Calculated properties

Ni2ZnGa [Fm-3m] was studied in r²SCAN, where its mean Bader effective charge QB of Ni equals -0.29 e, its mean Bader effective charge QB of Zn equals 0.28 e and its mean Bader effective charge QB of Ga equals 0.30 e.